Relaxed structures from a DFT study of Mn substituting for Ru at the coincidence interface of RuAl(110) with Ti(0001)

They can include metastable forms and reference structures, such as a clean host or a free molecule. Learned potentials proposed many of the starting structures, and made any amorphous part.

A periodic cell (Al60MnRu59Ti72, net moment 3.3 μB), relaxed in r2SCAN with the first 38 atoms held:
192
Lattice="8.9482 4.2182 0 -2.9827 12.6547 0 -0.1492 -0.9537 22.2344" pbc="T T T"
Ti 2.856 1.254 19.24
Ti 2.778 13.701 19.25
Ti -0.05 1.439 19.283
Ti -1.22 3.969 19.327
Ti 4.975 8.47 19.323
Ti 6.72 10.925 19.283
Ti 3.974 11.203 19.319
Ti 5.659 13.474 19.33
Ti 6.041 5.853 19.366
Ti 3.259 6.085 19.406
Ti 0.498 6.358 19.377
Ti 2.273 8.807 19.404
Ti -0.477 9.043 19.405
Ti 7.348 3.346 19.546
Ti 4.458 3.516 19.536
Ti 1.592 3.727 19.467
Ti 1.17 11.446 19.471
Ti -1.696 11.624 19.53
Ru 5.856 7.551 21.419
Ru 5.816 11.782 21.43
Ru -0.094 3.385 21.458
Ru 2.894 3.369 21.535
Ru -0.136 7.584 21.454
Ru 2.866 7.565 21.456
Ru -0.166 11.747 21.544
Ru 2.815 11.728 21.479
Ru -0.139 -0.886 21.566
Ru 5.859 3.344 21.566
Al 1.38 1.241 21.705
Al 4.337 1.221 21.696
Al -1.605 5.46 21.748
Al 4.301 13.88 21.736
Al 4.407 5.44 21.793
Al 7.379 5.45 21.752
Al 1.424 5.458 21.792
Al -1.681 9.682 21.786
Al 1.304 9.677 21.804
Al 4.324 9.673 21.759
Ru 0.036 2.193 1.522
Ru 3.007 2.187 1.505
Al 1.512 4.298 1.499
Al 4.511 4.292 1.531
Al 7.474 4.292 1.54
Ru 0.024 6.407 1.538
Ru 6.011 6.414 1.549
Al -1.487 8.508 1.495
Al 1.515 8.514 1.501
Al 4.507 8.517 1.495
Al 7.493 8.518 1.494
Ru 5.989 10.616 1.533
Al -1.468 12.732 1.526
Al 1.504 12.727 1.518
Al 4.481 12.723 1.495
Ru 2.99 14.826 1.516
Ru 5.962 14.829 1.542
Ru 3.024 6.406 1.562
Ru 0.001 10.614 1.562
Ru 3 10.622 1.553
Ru 0.036 0.07 3.603
Al 1.52 2.183 3.647
Ru 0.027 4.296 3.618
Ru 2.991 4.295 3.597
Ru 5.989 4.29 3.627
Ru 0.018 8.508 3.609
Ru 3.01 8.51 3.612
Ru 5.996 8.512 3.617
Ru 0.02 12.724 3.627
Ru 3 12.728 3.625
Ru 5.978 12.725 3.612
Al 4.495 2.184 3.657
Al -1.467 6.401 3.666
Al 1.512 6.406 3.669
Al 4.514 6.402 3.68
Al 7.488 6.401 3.669
Al -1.48 10.612 3.673
Al 1.509 10.616 3.675
Al 4.497 10.617 3.669
Al 4.479 14.836 3.669
Al 1.536 4.297 5.729
Al 4.437 4.293 5.656
Al 7.538 4.294 5.658
Al -1.47 8.51 5.717
Al 1.512 8.515 5.715
Al 4.508 8.504 5.719
Al 7.497 8.505 5.721
Al -1.491 12.727 5.732
Al 1.5 12.738 5.724
Al 4.489 12.738 5.722
Ru 0.033 2.189 5.755
Ru 2.998 2.183 5.753
Ru 5.994 6.34 5.83
Ru 0.029 6.407 5.774
Ru 3.005 6.41 5.767
Ru 0.017 10.618 5.776
Ru 3.004 10.621 5.771
Ru 5.991 10.621 5.769
Ru 5.987 14.833 5.766
Ru 3.001 14.905 5.826
Al 4.427 2.105 7.847
Al 1.516 2.184 7.841
Mn 5.989 4.294 7.824
Ru 2.995 8.543 7.842
Ru 6.018 8.523 7.827
Ru 2.977 12.716 7.83
Ru 5.996 12.698 7.846
Ru -0.093 0.063 7.886
Ru 0.089 4.323 7.857
Ru 3.127 4.305 7.888
Al -1.441 6.396 7.89
Al 1.548 6.416 7.893
Al 4.458 6.485 7.874
Al 7.552 6.48 7.851
Ru 0.023 8.512 7.854
Al -1.5 10.606 7.89
Al 1.49 10.624 7.896
Al 4.498 10.619 7.884
Ru -0.039 12.699 7.856
Al 4.536 14.757 7.871
Al 4.567 8.516 9.815
Al 7.546 8.498 9.834
Al 1.454 12.737 9.834
Al 4.426 12.714 9.82
Al 1.595 4.304 9.887
Al -1.477 8.493 9.875
Al 1.52 8.513 9.877
Al -1.544 12.721 9.882
Al 4.487 4.317 10.018
Al 7.491 4.277 10.013
Ru 6.033 6.4 10.018
Ru 2.964 14.852 10.009
Ru 0.044 2.202 10.059
Ru 2.986 2.174 10.055
Ru 3.056 6.478 10.138
Ru 5.947 14.766 10.134
Ru 0.053 6.383 10.196
Ru -0.007 10.632 10.211
Ru 2.988 10.622 10.175
Ru 6.001 10.595 10.169
Ti 4.403 2.042 12.069
Ti 1.508 2.196 12.095
Ti 7.567 6.564 12.081
Ti 4.707 6.732 12.119
Ti 4.289 14.508 12.088
Ti 6.368 9.184 12.223
Ti 3.624 9.389 12.216
Ti 5.395 11.881 12.228
Ti 2.63 12.11 12.229
Ti 0.208 4.722 12.274
Ti 1.91 7 12.316
Ti -0.824 7.298 12.337
Ti 0.924 9.752 12.32
Ti -1.835 10.036 12.284
Ti -0.142 12.36 12.256
Ti -0.029 -0.106 12.389
Ti 5.994 4.291 12.408
Ti 3.08 4.497 12.41
Ti 2.894 1.302 14.504
Ti 0.043 1.53 14.54
Ti 5.542 13.466 14.523
Ti 2.749 13.723 14.483
Ti 7.394 3.366 14.646
Ti 1.668 3.817 14.64
Ti -1.148 4.039 14.584
Ti 6.177 5.952 14.559
Ti 3.376 6.155 14.615
Ti 0.551 6.355 14.642
Ti 4.999 8.457 14.576
Ti 2.208 8.706 14.625
Ti -0.589 8.963 14.6
Ti 6.669 10.833 14.594
Ti 3.884 11.071 14.552
Ti 1.089 11.356 14.618
Ti -1.684 11.6 14.645
Ti 4.525 3.59 14.665
Ti 4.335 1.956 16.975
Ti 1.473 2.181 16.989
Ti 7.585 6.619 16.988
Ti 4.8 6.864 17.017
Ti -0.786 7.389 17.023
Ti 6.469 9.253 17.018
Ti 3.679 9.508 17
Ti 0.884 9.743 17.042
Ti -1.919 9.952 17.036
Ti 5.331 11.854 16.974
Ti 2.519 12.056 17.011
Ti 4.202 14.395 16.995
Ti -0.133 -0.189 17.102
Ti 5.978 4.259 17.118
Ti 3.145 4.496 17.127
Ti 0.334 4.76 17.082
Ti 2.008 7.13 17.065
Ti -0.292 12.259 17.068

A periodic cell (Al60MnRu59Ti72, net moment 3.2 μB), relaxed in r2SCAN with the first 38 atoms held:
192
Lattice="8.9482 4.2182 0 -2.9827 12.6547 0 -0.1492 -0.9537 22.2344" pbc="T T T"
Ti 2.856 1.254 19.24
Ti 2.778 13.701 19.25
Ti -0.05 1.439 19.283
Ti -1.22 3.969 19.327
Ti 4.975 8.47 19.323
Ti 6.72 10.925 19.283
Ti 3.974 11.203 19.319
Ti 5.659 13.474 19.33
Ti 6.041 5.853 19.366
Ti 3.259 6.085 19.406
Ti 0.498 6.358 19.377
Ti 2.273 8.807 19.404
Ti -0.477 9.043 19.405
Ti 7.348 3.346 19.546
Ti 4.458 3.516 19.536
Ti 1.592 3.727 19.467
Ti 1.17 11.446 19.471
Ti -1.696 11.624 19.53
Ru 5.856 7.551 21.419
Ru 5.816 11.782 21.43
Ru -0.094 3.385 21.458
Ru 2.894 3.369 21.535
Ru -0.136 7.584 21.454
Ru 2.866 7.565 21.456
Ru -0.166 11.747 21.544
Ru 2.815 11.728 21.479
Ru -0.139 -0.886 21.566
Ru 5.859 3.344 21.566
Al 1.38 1.241 21.705
Al 4.337 1.221 21.696
Al -1.605 5.46 21.748
Al 4.301 13.88 21.736
Al 4.407 5.44 21.793
Al 7.379 5.45 21.752
Al 1.424 5.458 21.792
Al -1.681 9.682 21.786
Al 1.304 9.677 21.804
Al 4.324 9.673 21.759
Ru 0.04 2.2 1.522
Ru 3.007 2.185 1.506
Al 1.531 4.302 1.507
Al 4.503 4.295 1.531
Al 7.492 4.297 1.533
Ru 0.027 6.409 1.541
Ru 6.011 6.413 1.548
Al -1.478 8.514 1.495
Al 1.514 8.517 1.505
Al 4.507 8.52 1.497
Al 7.482 8.522 1.477
Ru 5.989 10.627 1.531
Al -1.477 12.735 1.541
Al 1.505 12.729 1.517
Al 4.48 12.727 1.492
Ru 2.991 14.832 1.516
Ru 5.964 14.831 1.541
Ru 3.025 6.413 1.561
Ru 0.001 10.624 1.564
Ru 3.002 10.619 1.553
Ru 0.024 0.078 3.633
Ru 0.014 4.306 3.585
Ru 3.013 4.299 3.621
Ru 6.008 4.296 3.603
Ru 0.023 8.514 3.614
Ru 3.011 8.515 3.621
Ru 5.996 8.523 3.611
Ru 0.021 12.736 3.633
Ru 3.002 12.732 3.618
Ru 5.983 12.731 3.609
Al 1.526 2.193 3.656
Al 4.491 2.19 3.656
Al -1.468 6.413 3.666
Al 1.526 6.409 3.678
Al 4.506 6.409 3.681
Al 7.494 6.41 3.66
Al -1.479 10.623 3.674
Al 1.51 10.623 3.675
Al 4.5 10.624 3.67
Al 4.491 14.839 3.66
Al 1.463 4.304 5.64
Al 4.568 4.305 5.657
Al 7.467 4.303 5.742
Al -1.47 8.523 5.717
Al 1.523 8.513 5.724
Al 4.51 8.514 5.72
Al 7.509 8.526 5.716
Al -1.477 12.747 5.735
Al 1.502 12.748 5.723
Al 4.501 12.738 5.716
Ru 0.026 2.193 5.755
Ru 3.009 2.261 5.819
Ru 3.015 6.347 5.84
Ru 0.029 6.42 5.772
Ru 6.003 6.42 5.762
Ru 0.021 10.628 5.775
Ru 3.007 10.628 5.772
Ru 5.996 10.633 5.773
Ru 3.01 14.846 5.757
Ru 5.986 14.849 5.771
Al 1.463 2.118 7.845
Mn 3.025 4.311 7.804
Al 7.496 6.416 7.847
Ru 3.026 8.537 7.838
Ru 6.055 8.552 7.836
Ru -0.001 12.728 7.846
Ru 3.005 12.713 7.831
Ru 5.99 12.743 7.847
Ru -0.025 0.059 7.877
Al 4.542 2.123 7.851
Ru 0.159 4.317 7.863
Ru 5.891 4.306 7.894
Al -1.428 6.429 7.892
Al 1.486 6.499 7.899
Al 4.571 6.497 7.874
Ru 0.013 8.555 7.857
Al -1.492 10.638 7.897
Al 1.51 10.633 7.893
Al 4.519 10.629 7.887
Al 4.474 14.841 7.873
Al 4.57 8.529 9.822
Al 7.586 8.527 9.839
Al 4.451 12.735 9.837
Al 1.455 12.756 9.829
Al 7.446 4.303 9.919
Al -1.484 8.525 9.882
Al 1.552 8.542 9.852
Al -1.514 12.748 9.869
Ru 2.994 2.245 9.994
Al 1.553 4.341 9.972
Al 4.54 4.333 10.013
Ru 0.044 2.206 10.055
Ru 3.062 6.457 10.076
Ru 6.043 6.465 10.076
Ru 2.97 14.818 10.082
Ru 0.07 6.449 10.178
Ru 3.006 10.632 10.172
Ru 6.014 10.607 10.174
Ru 0.007 10.654 10.21
Ru 5.953 14.815 10.172
Ti 4.392 2.03 12.063
Ti 1.509 2.192 12.064
Ti 7.567 6.566 12.104
Ti 4.694 6.731 12.135
Ti 1.895 6.961 12.241
Ti 6.34 9.137 12.214
Ti 3.609 9.409 12.231
Ti 2.611 12.122 12.211
Ti 4.282 14.469 12.165
Ti -0.034 -0.116 12.329
Ti 0.198 4.705 12.342
Ti -0.85 7.26 12.338
Ti 0.902 9.709 12.295
Ti -1.854 10.008 12.305
Ti 5.379 11.844 12.251
Ti -0.17 12.328 12.261
Ti 6.008 4.282 12.413
Ti 3.09 4.476 12.398
Ti 2.887 1.289 14.494
Ti 0.046 1.513 14.52
Ti 5.542 13.44 14.55
Ti 2.727 13.707 14.501
Ti 7.403 3.369 14.647
Ti 1.669 3.791 14.639
Ti -1.165 4.028 14.605
Ti 6.161 5.942 14.566
Ti 3.354 6.143 14.601
Ti 0.555 6.35 14.637
Ti 4.991 8.456 14.586
Ti 2.196 8.674 14.607
Ti -0.599 8.949 14.604
Ti 6.662 10.803 14.593
Ti 3.865 11.076 14.56
Ti 1.085 11.326 14.6
Ti -1.709 11.586 14.642
Ti 4.53 3.577 14.658
Ti 4.327 1.955 16.977
Ti 1.467 2.17 16.986
Ti 7.584 6.608 16.988
Ti 4.794 6.858 17.015
Ti -0.792 7.381 17.02
Ti 6.465 9.247 17.024
Ti 3.67 9.502 17.002
Ti 0.884 9.734 17.038
Ti -1.92 9.949 17.042
Ti 5.328 11.844 16.978
Ti 2.513 12.053 17.01
Ti 4.199 14.392 17.001
Ti -0.134 -0.192 17.099
Ti 5.975 4.251 17.122
Ti 3.144 4.494 17.122
Ti 0.333 4.754 17.087
Ti 2.006 7.125 17.059
Ti -0.292 12.252 17.062

A periodic cell (Al60MnRu59Ti72, net moment 3.3 μB), relaxed in r2SCAN with the first 38 atoms held:
192
Lattice="8.9482 4.2182 0 -2.9827 12.6547 0 -0.1492 -0.9537 22.2344" pbc="T T T"
Ti 2.856 1.254 19.24
Ti 2.778 13.701 19.25
Ti -0.05 1.439 19.283
Ti -1.22 3.969 19.327
Ti 4.975 8.47 19.323
Ti 6.72 10.925 19.283
Ti 3.974 11.203 19.319
Ti 5.659 13.474 19.33
Ti 6.041 5.853 19.366
Ti 3.259 6.085 19.406
Ti 0.498 6.358 19.377
Ti 2.273 8.807 19.404
Ti -0.477 9.043 19.405
Ti 7.348 3.346 19.546
Ti 4.458 3.516 19.536
Ti 1.592 3.727 19.467
Ti 1.17 11.446 19.471
Ti -1.696 11.624 19.53
Ru 5.856 7.551 21.419
Ru 5.816 11.782 21.43
Ru -0.094 3.385 21.458
Ru 2.894 3.369 21.535
Ru -0.136 7.584 21.454
Ru 2.866 7.565 21.456
Ru -0.166 11.747 21.544
Ru 2.815 11.728 21.479
Ru -0.139 -0.886 21.566
Ru 5.859 3.344 21.566
Al 1.38 1.241 21.705
Al 4.337 1.221 21.696
Al -1.605 5.46 21.748
Al 4.301 13.88 21.736
Al 4.407 5.44 21.793
Al 7.379 5.45 21.752
Al 1.424 5.458 21.792
Al -1.681 9.682 21.786
Al 1.304 9.677 21.804
Al 4.324 9.673 21.759
Ru 0.036 2.193 1.523
Ru 3.002 2.178 1.505
Al 1.523 4.293 1.515
Al 4.492 4.287 1.524
Al 7.482 4.288 1.54
Ru 0.024 6.395 1.541
Ru 6.01 6.406 1.549
Al -1.486 8.503 1.498
Al 1.506 8.507 1.502
Al 4.508 8.512 1.492
Al 7.492 8.515 1.493
Ru 5.987 10.618 1.533
Al -1.486 12.726 1.533
Al 1.514 12.722 1.502
Al 4.481 12.72 1.497
Ru 2.99 14.826 1.515
Ru 5.961 14.821 1.542
Ru 3.021 6.403 1.56
Ru -0.002 10.611 1.564
Ru 3 10.611 1.551
Ru 0.016 0.064 3.626
Al 4.489 2.173 3.646
Ru 0.027 4.283 3.623
Ru 3.003 4.285 3.629
Ru 5.968 4.284 3.604
Ru 0.012 8.5 3.614
Ru 3.005 8.502 3.608
Ru 5.995 8.505 3.611
Ru 0.033 12.713 3.595
Ru 2.999 12.714 3.619
Ru 5.977 12.718 3.62
Al 1.515 2.172 3.656
Al -1.469 6.392 3.667
Al 1.512 6.394 3.67
Al 4.501 6.397 3.671
Al 7.494 6.393 3.67
Al -1.493 10.608 3.682
Al 1.509 10.602 3.674
Al 4.495 10.609 3.669
Al 4.485 14.828 3.669
Al -1.418 12.718 5.645
Al 1.523 4.275 5.733
Al 4.51 4.283 5.742
Al 7.408 4.281 5.659
Al -1.48 8.509 5.726
Al 1.512 8.499 5.714
Al 4.495 8.503 5.712
Al 7.495 8.493 5.72
Al 1.486 12.715 5.721
Al 4.485 12.726 5.723
Ru 0.023 2.108 5.823
Ru 3.006 2.176 5.754
Ru 0.024 6.393 5.772
Ru 3.006 6.392 5.771
Ru 5.984 6.397 5.761
Ru 0.017 10.6 5.773
Ru 2.999 10.607 5.774
Ru 5.988 10.612 5.77
Ru 2.99 14.822 5.757
Ru 5.977 14.893 5.839
Mn 0.005 0.055 7.806
Al 1.571 2.246 7.847
Al 4.483 2.168 7.844
Ru 0.051 4.291 7.847
Ru 3.001 8.495 7.841
Ru 5.989 8.526 7.829
Ru 2.939 12.684 7.84
Ru 5.965 12.7 7.841
Ru 3.058 4.307 7.879
Ru 6.091 4.279 7.898
Al -1.461 6.385 7.887
Al 1.539 6.38 7.897
Al 4.52 6.397 7.877
Al 7.437 6.462 7.854
Ru 0.033 8.465 7.856
Al -1.436 10.52 7.893
Al 1.478 10.589 7.895
Al 4.476 10.606 7.887
Ru -0.109 12.702 7.863
Al 4.419 14.739 7.865
Al -1.507 8.459 9.844
Al 4.537 8.492 9.83
Al 7.542 8.478 9.828
Al 1.413 12.706 9.841
Al 4.424 12.697 9.829
Al 1.568 4.271 9.875
Al 4.533 4.284 9.923
Al 1.529 8.479 9.884
Ru 0.037 2.131 10.001
Al 7.437 4.259 10.019
Al -1.502 12.682 9.97
Ru 2.986 2.165 10.057
Ru 6.028 6.432 10.087
Ru 2.954 14.781 10.068
Ru 5.938 14.788 10.06
Ru 0.038 6.353 10.199
Ru 3.047 6.423 10.169
Ru -0.021 10.56 10.182
Ru 2.974 10.609 10.183
Ru 5.981 10.584 10.169
Ti 4.402 2.039 12.102
Ti 1.512 2.193 12.07
Ti 7.578 6.568 12.076
Ti 4.301 14.525 12.105
Ti 4.718 6.773 12.189
Ti 6.391 9.166 12.206
Ti 3.646 9.428 12.241
Ti -1.821 10.075 12.18
Ti 2.67 12.157 12.216
Ti 0.233 4.756 12.276
Ti 1.932 7.027 12.341
Ti -0.806 7.341 12.308
Ti 0.954 9.791 12.324
Ti 5.403 11.854 12.252
Ti -0.129 12.371 12.324
Ti -0.046 -0.093 12.386
Ti 5.982 4.305 12.42
Ti 3.087 4.516 12.353
Ti 2.888 1.319 14.52
Ti 0.06 1.54 14.535
Ti 5.569 13.489 14.505
Ti 2.759 13.734 14.496
Ti 1.683 3.831 14.617
Ti -1.138 4.04 14.577
Ti 6.196 5.964 14.571
Ti 3.377 6.155 14.622
Ti 0.551 6.379 14.644
Ti 5.013 8.483 14.588
Ti 2.218 8.715 14.63
Ti -0.595 8.989 14.57
Ti 6.693 10.831 14.588
Ti 3.884 11.096 14.566
Ti 1.119 11.377 14.625
Ti -1.687 11.587 14.628
Ti 7.385 3.382 14.656
Ti 4.521 3.612 14.664
Ti 4.342 1.963 16.977
Ti 1.473 2.193 16.99
Ti 7.59 6.621 16.99
Ti 4.803 6.869 17.022
Ti -0.782 7.399 17.019
Ti 6.477 9.259 17.016
Ti 3.681 9.515 17.003
Ti 0.884 9.746 17.04
Ti -1.919 9.954 17.022
Ti 5.337 11.858 16.973
Ti 2.519 12.062 17.018
Ti 4.21 14.395 16.995
Ti -0.127 -0.182 17.097
Ti 5.977 4.262 17.123
Ti 3.146 4.499 17.123
Ti 0.338 4.767 17.078
Ti 2.014 7.135 17.073
Ti -0.293 12.261 17.071

A periodic cell (Al60MnRu59Ti72, net moment 3.3 μB), relaxed in r2SCAN with the first 38 atoms held:
192
Lattice="8.9482 4.2182 0 -2.9827 12.6547 0 -0.1492 -0.9537 22.2344" pbc="T T T"
Ti 2.856 1.254 19.24
Ti 2.778 13.701 19.25
Ti -0.05 1.439 19.283
Ti -1.22 3.969 19.327
Ti 4.975 8.47 19.323
Ti 6.72 10.925 19.283
Ti 3.974 11.203 19.319
Ti 5.659 13.474 19.33
Ti 6.041 5.853 19.366
Ti 3.259 6.085 19.406
Ti 0.498 6.358 19.377
Ti 2.273 8.807 19.404
Ti -0.477 9.043 19.405
Ti 7.348 3.346 19.546
Ti 4.458 3.516 19.536
Ti 1.592 3.727 19.467
Ti 1.17 11.446 19.471
Ti -1.696 11.624 19.53
Ru 5.856 7.551 21.419
Ru 5.816 11.782 21.43
Ru -0.094 3.385 21.458
Ru 2.894 3.369 21.535
Ru -0.136 7.584 21.454
Ru 2.866 7.565 21.456
Ru -0.166 11.747 21.544
Ru 2.815 11.728 21.479
Ru -0.139 -0.886 21.566
Ru 5.859 3.344 21.566
Al 1.38 1.241 21.705
Al 4.337 1.221 21.696
Al -1.605 5.46 21.748
Al 4.301 13.88 21.736
Al 4.407 5.44 21.793
Al 7.379 5.45 21.752
Al 1.424 5.458 21.792
Al -1.681 9.682 21.786
Al 1.304 9.677 21.804
Al 4.324 9.673 21.759
Ru 0.038 2.193 1.522
Ru 3.006 2.186 1.505
Al 1.52 4.299 1.505
Al 4.518 4.293 1.524
Al 7.48 4.294 1.548
Ru 0.026 6.41 1.541
Ru 6.013 6.413 1.549
Al -1.483 8.511 1.499
Al 1.51 8.514 1.506
Al 4.493 8.518 1.479
Al 7.499 8.52 1.484
Ru 5.989 10.622 1.534
Al -1.479 12.731 1.541
Al 1.499 12.727 1.514
Al 4.486 12.727 1.493
Ru 2.991 14.828 1.515
Ru 5.962 14.834 1.542
Ru 3.022 6.406 1.561
Ru 0 10.615 1.564
Ru 2.999 10.624 1.552
Ru 0.019 0.08 3.639
Al 4.496 2.181 3.647
Ru 0.031 4.298 3.609
Ru 3.028 4.294 3.595
Ru 5.992 4.293 3.635
Ru 0.018 8.506 3.623
Ru 3.003 8.515 3.614
Ru 5.977 8.522 3.576
Ru 0.016 12.728 3.627
Ru 3 12.727 3.614
Ru 5.984 12.726 3.614
Al 1.518 2.188 3.655
Al -1.46 6.403 3.675
Al 1.513 6.404 3.68
Al 4.508 6.407 3.673
Al 7.495 6.408 3.669
Al -1.484 10.618 3.675
Al 1.505 10.617 3.676
Al 4.492 10.624 3.67
Al 4.487 14.838 3.661
Al 1.593 4.3 5.639
Al 7.427 8.518 5.623
Al 4.492 4.301 5.74
Al 7.477 4.307 5.749
Al -1.464 8.503 5.729
Al 1.51 8.506 5.729
Al 4.513 8.52 5.712
Al -1.486 12.742 5.736
Al 1.506 12.73 5.715
Al 4.489 12.734 5.714
Ru 3.011 2.186 5.753
Ru 0.028 2.26 5.822
Ru 3.015 6.417 5.771
Ru 5.99 6.408 5.761
Ru 0.014 10.617 5.777
Ru 3.001 10.622 5.775
Ru 5.988 10.631 5.77
Ru 3.003 14.847 5.76
Ru 5.984 14.842 5.77
Ru 0.032 6.337 5.85
Al 1.566 2.116 7.849
Mn 0.055 4.296 7.759
Ru 3.044 8.543 7.844
Ru 6.105 8.521 7.829
Ru 0.013 12.701 7.846
Ru 2.986 12.734 7.828
Ru 5.969 12.762 7.845
Ru 0.005 0.067 7.877
Al 4.473 2.187 7.852
Ru 2.924 4.31 7.876
Ru 5.953 4.28 7.89
Al 7.437 6.332 7.856
Al 4.507 6.413 7.87
Al -1.504 6.483 7.899
Al 1.583 6.489 7.908
Ru 0.028 8.525 7.866
Al -1.483 10.623 7.897
Al 1.516 10.617 7.898
Al 4.519 10.636 7.883
Al 4.474 14.852 7.876
Al 4.591 8.516 9.811
Al 1.459 12.742 9.841
Al 4.433 12.737 9.835
Al 4.488 4.316 9.926
Al 7.462 4.296 9.919
Al -1.501 8.522 9.863
Al 1.545 8.525 9.874
Al 7.534 8.518 9.889
Al -1.514 12.738 9.877
Ru 0.045 2.25 10.001
Al 1.598 4.327 9.962
Ru 2.987 2.185 10.058
Ru 0.041 6.404 10.137
Ru 6.035 6.437 10.075
Ru 3.059 6.481 10.14
Ru 2.961 14.822 10.092
Ru 0.004 10.623 10.211
Ru 3.008 10.625 10.169
Ru 6.003 10.612 10.165
Ru 5.95 14.812 10.166
Ti 4.401 2.021 12.1
Ti 1.504 2.195 12.071
Ti 7.573 6.567 12.085
Ti 4.711 6.753 12.164
Ti 6.356 9.161 12.247
Ti 3.615 9.389 12.212
Ti 5.398 11.857 12.242
Ti 2.633 12.121 12.221
Ti 4.285 14.475 12.152
Ti -0.039 -0.12 12.342
Ti 0.212 4.716 12.304
Ti 1.914 6.987 12.304
Ti -0.816 7.286 12.288
Ti 0.927 9.752 12.319
Ti -1.837 10.016 12.287
Ti -0.164 12.355 12.261
Ti 6.001 4.29 12.38
Ti 3.11 4.487 12.402
Ti 2.884 1.298 14.509
Ti 0.049 1.519 14.516
Ti 5.547 13.454 14.543
Ti 2.743 13.706 14.509
Ti 7.394 3.371 14.639
Ti 1.677 3.804 14.627
Ti -1.152 4.02 14.591
Ti 6.174 5.943 14.556
Ti 3.363 6.147 14.621
Ti 0.545 6.354 14.632
Ti 4.994 8.464 14.593
Ti 2.211 8.697 14.623
Ti -0.59 8.947 14.591
Ti 6.688 10.825 14.587
Ti 3.879 11.066 14.55
Ti 1.087 11.353 14.612
Ti -1.697 11.587 14.635
Ti 4.542 3.588 14.66
Ti 4.332 1.957 16.979
Ti 1.468 2.179 16.988
Ti 7.585 6.61 16.988
Ti 4.8 6.861 17.018
Ti -0.787 7.387 17.019
Ti 6.472 9.251 17.022
Ti 3.677 9.506 17.002
Ti 0.884 9.74 17.042
Ti -1.915 9.949 17.038
Ti 5.33 11.848 16.974
Ti 2.52 12.053 17.012
Ti 4.205 14.398 17.004
Ti -0.13 -0.191 17.095
Ti 5.978 4.255 17.118
Ti 3.146 4.493 17.125
Ti 0.337 4.76 17.081
Ti 2.007 7.129 17.064
Ti -0.291 12.258 17.064
